compound  case  functional  remark  quadrupole coupling C_Q of ⁷¹Ga [MHz]  field-gradient asymmetry η
low-density amorphous InGaZnO4 (5.24 g/cm³)  Ga atom (bonded to 4 O at 1.80 to 1.95 Å), pristine, quenched model 5  r2SCAN  such values missed their lab check; a learned potential made the glass  24.4  0.81